r2SCAN meta-GGA gives Sb-for-Ta substitution in amorphous Ni50Ta50 (averaged over sites) (remark: a learned potential made the glass) a net Bader charge of Sb of -0.53 e, a Bader region volume of the Sb atom of 20.0 Å3, a magnetic moment of Sb of 0 μ_B and a distance from Sb to its nearest neighbor of 2.45 Å.
r2SCAN meta-GGA predicts that Sb migration by the vacancy mechanism in Ti3SiC2 (space group P63/mmc) (on Si's site, paired with a vacancy of Si) has a Q_B(Sb, TS) from Bader charge analysis of -1.12 e, a m_Sb at the TS of 0.03 μ_B, a saddle-point relaxation volume of 9.6 Å3, a minimum Sb-Ti distance at the transition state of 2.57 Å, a minimum Sb-Si distance at the transition state of 2.62 Å and a minimum Sb-C distance at the transition state of 3.24 Å.